ScB7N8 in Pmm2
functional: TPSS
DOS near E_F (about ±0.4 eV): 0.091 states/eV per atom